{"formula": "amorphous mixed oxide of indium, gallium and zinc in the atomic proportions 3:2:1", "case": "O atom (bonded to 3 In and 1 Ga at 1.96 to 2.32 Å), defect-free, quenched sample 4", "xc": "HSE06 on r2SCAN geometries", "remark": "such values missed their lab check; a learned potential made the glass", "¹⁷O quadrupolar coupling constant C_Q [MHz]": 2.32}